Calculated properties

[r2SCAN+rVV10] Pca2_1 HfO2:Si with 3.12% Si on the cation sublattice and 1.56% uncompensated O vacancies on the O sublattice, σ = 0, Hf31SiO63 SQS (one configuration), homogeneous P reversal through Pbcm, O anions traversing the metal planes (remark: this method missed its lab check; real films switch at far lower fields): intrinsic Ec from the steepest slope of the path (forward) = 18.3 MV/cm, ideal coercive field from the steepest point of the switching energy profile, backward = 20.2 MV/cm
[G0W0@r2SCAN + r2SCAN relaxation energies] alpha-TeO2, Cu interstitial (remark: a lower state may be missing; less sure for a partly filled d or f shell; the host's gap may be too narrow; not converged with the cell's size; not checked against measurements): transition level ε(+2/+1) measured from the VBM = 1.88 eV, transition level ε(+1/−1) measured from the VBM = 3.16 eV
[r2SCAN+rVV10] cluster of 5 Cu atoms on adsorbate-free Si(100) in the p(2×2) buckled-dimer reconstruction, before reaction with the surface (remark: this method missed its lab check; an atom lies within the surface; rests on an intact structure that is metastable against reacting with the surface): energy of the heaped or upright form less the flat-lying form = 0.29 eV
[DD-r2SCAN] baddeleyite-type HfO2, W substitutional on Hf, net spin moment: 2 μB for charge -2, 1 μB for charge -3, metastable defect configuration for charge -2 (remark: one charge is never the lowest (negative U); the same atoms are lower as another defect; the host also self-traps holes; such values missed their lab check): vertical luminescence energy for valence-band hole capture, initial defect charge -3 = 4.44 eV
[rev-vdW-DF2 with HSE06 band edges] In3AlAs4 (P-43m), Co on In's site, an ordered alloy, with the pure elements as reservoirs (remark: not checked against measurements): defect formation energy E^f for a mid-gap Fermi level = 1.68 eV, most stable charge state with the Fermi level at midgap = -1 e
[RPBE//rev-vdW-DF2] cyclo[CH2CH2CHCHCH] adsorbed on Ru/Si-terminated CsCl-type RuSi(110) (remark: the same calculation in rev-vdW-DF2 missed its lab check): reaction energy of formation from gaseous CH4 and gaseous H2 = 6.17 eV
[ωB97X-D3(BJ)] gaseous SiH(CH3)2(NHNH2): magnitude of the dipole moment = 1.72 D
[RPBE//rev-vdW-DF2] the reaction CH3N(C)CH2* + O* → CH3N(C)CH* + OH* on W(110) (remark: not checked against measurements): energy change of the surface reaction, each species adsorbed on its own = 0.90 eV